reaction Rh(C2H4)2(acac)* → Rh(C2H4)2* + acac* on Rh(211) precovered with 4.5 Si per nm², 1.78 nm² cell, acac: acetylacetonate by rev-vdW-DF2 (remark: this method missed its lab check on clean surfaces' barriers; it binds differently on the clean surface) -> change in transition-state energy from the clean surface, with both energies relative to the gas -0.09 eV
reaction MoHCp(CO)3* → MoH(CO)3* + (Cp)* on Mo(110) precovered with 1.7 (Cp) per nm², 1.75 nm² cell by r2SCAN+rVV10//rev-vdW-DF2 (remark: the same calculation in rev-vdW-DF2 missed its lab check on clean surfaces' barriers; only an estimate, as no saddle converged; the clean surface's value is doubtful) -> change in transition-state energy from the clean surface, with both energies relative to the gas 0.22 eV
reaction Ru(CH3)Cp(CO)2* → Ru(cyclo[CCHCHCHCH])(CH3)(CO)2* + H* on Ru(0001) precovered with 10.1 O per nm², 1.59 nm² cell by rev-vdW-DF2 (remark: this method missed its lab check on clean surfaces' barriers; it binds differently on the clean surface) -> change in transition-state energy from the clean surface, with both energies relative to the gas 2.71 eV
reaction Cu(iPr-amd)* + H* → Cu* + HiPr-amd* on Al-terminated θ-CuAl2(001) precovered with 16.4 H per nm², 1.83 nm² cell, HiPr-amd: N,N'-diisopropylacetamidine, iPr-amd: N,N'-diisopropylacetamidinate by RPBE//rev-vdW-DF2 (remark: the barrier may be too high, as the path starts above the reactants' lowest state; the surface itself rearranges; the layer rearranges into a higher form than its reference, and a lower one may exist; may include a further rebuilding of the surface; the clean surface's value is doubtful; the barrier may be too low, as DFT didn't follow the whole path; the clean surface's cell may differ in width) -> change in transition-state energy from the clean surface, with both energies relative to the gas 1.42 eV
dissociative step O2* → 2 O* on the Ir(111) slab precovered to 1.9 hfac nm⁻², 1.61 nm² cell, hfac: hexafluoroacetylacetonate by optB88-vdW//rev-vdW-DF2 (remark: the same calculation in rev-vdW-DF2 missed its lab check on clean surfaces' barriers; the clean surface's cell may differ in width) -> change in transition-state energy from the clean surface, with both energies relative to the gas 0.13 eV
H2* + F* → HF* + H* step on Al/Rh-terminated RhAl(110) bearing a F precoverage of 9.9 atoms per nm², 1.01 nm² cell by optB88-vdW//rev-vdW-DF2 (remark: the same calculation in rev-vdW-DF2 missed its lab check on clean surfaces' barriers; the layer has a lower arrangement that the search missed; the barrier may be too high, as the path starts above the reactants' lowest state; the surface itself rearranges; the search may have missed a lower arrangement of the layer; may include a further rebuilding of the surface; only an estimate, as no saddle converged; the clean surface's value is doubtful; it binds differently on the clean surface) -> change in transition-state energy from the clean surface, with both energies relative to the gas 0.21 eV
reaction AlH(CH3)2* → Al(CH3)2* + H* on Al-terminated RuAl(100) precovered with 1.9 dmbd per nm², 1.61 nm² cell, dmbd: 2,3-dimethylbutadiene by RPBE//rev-vdW-DF2 (remark: the clean surface's cell may differ in width) -> change in transition-state energy from the clean surface, with both energies relative to the gas 0.89 eV
surface reaction SiH3CH3_ad → SiH2CH3_ad + H_ad on Si-terminated NbSi2(10-12) in the presence of 16.3 coadsorbed F per nm², 1.53 nm² cell by optB88-vdW//rev-vdW-DF2 (remark: the same calculation in rev-vdW-DF2 missed its lab check on clean surfaces' barriers; the layer has a lower arrangement that the search missed; the surface itself rearranges; the layer rearranges into a higher form than its reference, and a lower one may exist; may include a further rebuilding of the surface; it binds differently on the clean surface) -> change in transition-state energy from the clean surface, with both energies relative to the gas 1.90 eV
Cl loss from SiH2Cl2* to form SiH2Cl* and Cl* on the Si-terminated (111) facet of C54-type TiSi2 already bearing 15.4 F adatoms per nm², 1.36 nm² cell by RPBE//rev-vdW-DF2 (remark: the layer has a lower arrangement that the search missed; the surface itself rearranges; counts from the reactant's rearranged layer; may include a further rebuilding of the surface; it binds differently on the clean surface; the clean surface's value is doubtful) -> change in transition-state energy from the clean surface, with both energies relative to the gas 2.48 eV
reaction Ni(iPr-amd)2* → Ni(iPr-amd)* + iPr-amd* on Ni/Si-terminated NiSi(111) precovered with 1.3 N(CH3)2 per nm², 1.54 nm² cell, iPr-amd: N,N'-diisopropylacetamidinate by RPBE//rev-vdW-DF2 (remark: the surface itself rearranges; the layer rearranges into a higher form than its reference, and a lower one may exist; the clean surface was searched harder than the layer; DFT didn't follow the whole path; the clean surface's value is doubtful) -> change in transition-state energy from the clean surface, with both energies relative to the gas 1.27 eV
surface reaction SiH2Cl2_ad → SiHCl2_ad + H_ad on Si-terminated Mo3Si(110) in the presence of 17.0 coadsorbed O per nm², 1.35 nm² cell by RPBE//rev-vdW-DF2 (remark: the layer has a lower arrangement that the search missed; the barrier may be too high, as the path starts above the reactants' lowest state; the surface itself rearranges; counts from the reactant's rearranged layer; the top may be too high, as its layer is in a higher form than the reactant's; the search may have missed a lower arrangement of the layer; may include a further rebuilding of the surface; it binds differently on the clean surface) -> change in transition-state energy from the clean surface, with both energies relative to the gas 8.06 eV
the reaction Co(tmeda)Cl2* → Co(CH3N(CH2)CH2CH2N(CH3)CH3)Cl2* + H* on Co/Si-terminated CoSi(100) precovered with 2.6 N(CH3)2 per nm², 1.56 nm² cell, tmeda: tetramethylethylenediamine by optB88-vdW//rev-vdW-DF2 (remark: the same calculation in rev-vdW-DF2 missed its lab check on clean surfaces' barriers; the barrier may be far too high, as the path may not begin at the reactant's lowest pose; the clean surface was searched harder than the layer; it binds differently on the clean surface) -> change in transition-state energy from the clean surface, with both energies relative to the gas 1.74 eV